Computed values

Formula & Symmetry & Case & Theory & Remark & Result \\
\hline
monoclinic C2 Nb1 Ta1 & #12 & - & PBEsol & - & near-Fermi-level density of states (DOS, window half-width ≈ 0.4 eV) 0.335 states/eV per atom \\
triclinic As1 Ga3 In3 N1 P4 & #1 & under biaxial strain of +1.5% in the (010) plane & r²SCAN0 & - & calculated Eg (direct) 1.700 eV \\
BaGe3O4 & P-62c & +2.4% biaxial strain in the (10-10) plane, other dimensions held & GW (G0W0 from HSE06) & - & calculated Eg (direct) 3.830 eV \\
Au4Ag2Cd3 & C2/m & - & vdW-DF-cx & - & atomic volume 18.3 A^3/atom \\
tetragonal Ca1 Co1 Ge2 Ru1 & #119 & +2.4% axial strain in the [001] direction & MACE-MPA-0 (machine-learned potential) & - & atomic volume 17.7 A^3/atom \\
rhombohedral Bi1 Ca2 O6 Os1 & #148 & -3% (0001) biaxial strain, out-of-plane dimension fixed & HSE12 & - & calculated band gap 1.87 eV \\
AlGa3Sn4O14 & P1 & - & HSE12s & - & calculated band gap 3.71 eV \\
Ni5GaP & P4/mmm & - & MACE-MPA-0 (machine-learned potential) & - & second-order elastic constant C44 89.94 GPa; ν (Hill average) 0.322; speed of sound (longitudinal, polycrystalline) 5.842 km/s; speed of sound (shear waves, polycrystal) 2.994 km/s; θD from elastic constants 440.1 K \\
triclinic S2 Se2 Te2 Zr3 & #1 & ordered, space group P1, 53% unlike pairs & LDA & doubtful: it includes the strain energy of another functional's geometry & configurational energy relative to the ordered P1 structure containing 67% unlike pairs 0.458 meV/atom \\
monoclinic Ba1 Ni2 Sn2 Sr1 & #8 & under biaxial strain of +1.5% in the (001) plane & r²SCAN & - & near-Fermi-level density of states (DOS, window half-width ≈ 0.2 eV) 0.593 states/eV per atom; E(ε) − E(0) 2.612 meV/atom; mean in-plane stress σ∥ (positive = tensile) 1.061 GPa \\
tetragonal Al1 Ga1 In2 Ni12 & #139 & under biaxial strain of -2.4% in the (001) plane & PBEsol & - & a 4.998 Å; cell length c 14.76 Å; volumetric mass density 9.285 g/cm³; mean nearest-neighbour (NN) spacing 2.485 Å; smallest first-neighbour distance of gallium 2.481 Å; largest Ga–ligand distance in the first coordination shell 2.499 Å \\
NaCl-type PuSb & - & - & MACE-MPA-0 (machine-learned potential) & - & ΔE relative to Pm-3m -25.03 meV/atom \\
NiAg2CuO4 & P2/m & -0.5% biaxial strain in the (001) plane & PBEsol & doubtful & atomic volume 11.3 A^3/atom \\
monoclinic AgH4C2N3Te2 & #14 & - & LDA & doubtful: it includes the strain energy of another functional's geometry & heat of formation -0.06 eV per atom \\
cubic Pd1 Pt7 & #225 & - & revTPSS & - & near-Fermi-level density of states (DOS, window half-width ≈ 0.2 eV) 1.879 states/eV per atom \\
In2TeSe & P63mc & - & HSE06+D3 & - & a 4.176 Å; cell length c 17.66 Å; volumetric mass density 5.430 g/cm³; mean nearest-neighbour (NN) spacing 2.739 Å \\